DFT results

According to r²SCAN+rVV10, the (401) face of CaSb₂O₄ (C2/m) (terminated by Sb (out of CaSb), with O (out of SbO₂), O, SbO (out of SbO₂), Ca (out of CaSb) and O beneath) has an isotropic part of the surface stress tensor (positive for tension) of 0.2 N/m.

According to r²SCAN, the (100) face of gallium arsenide (GaAs) (terminated by half a layer of Ga, with As beneath) has an isotropic part of the surface stress tensor (positive for tension) of 0.1 N/m.